Calculated properties

Q: What does PET-OMAD-S (machine-learned potential) give for trigonal Ti₈In₂C₃N₃ (#164)?
A: The G_VRH is 110.6 GPa, the E_Hill is 273.1 GPa, the elastic stiffness constant C11 is 328.4 GPa, the elastic stiffness constant C12 is 96.09 GPa, the elastic stiffness constant C13 is 102.0 GPa and the elastic stiffness constant C33 is 289.5 GPa.

Q: What does PET-OMat-S (machine-learned potential) give for hexagonal Zr₁₂Ir₂TeSe₃ (#174)?
A: The G_VRH is 45.19 GPa, the E_Hill is 119.7 GPa, the frequency of the highest optical mode at Γ in the computed cell is 233.8 cm^-1, the energy relative to the composition-weighted average of Zr₆IrTe₂ and Zr₆IrSe₂ in their P6̄2m forms is 3.591 meV per atom, the isotropic Poisson ratio (VRH) is 0.324 and the polycrystalline longitudinal elastic wave velocity vl is 4.590 km s⁻¹.